First-principles data

- amorphous InGaZnO<sub>4</sub> generated with a cooling rate of 3 K/ps, Ga atom (bonded to 4 O; 3.22 Å from the defect) at an O vacancy (charge 0; the missing O was bonded to 2 Ga and 1 Zn; nearest metals Zn at 1.4 Å, Ga at 1.6 Å, Ga at 2.6 Å, Ga at 3.2 Å and Zn at 3.5 Å): HSE06 on r²SCAN geometries (remark: such values missed their lab check; a learned potential made the glass; the sign means little, as η is near 1) quadrupole coupling C_Q of ⁷¹Ga 13.9 MHz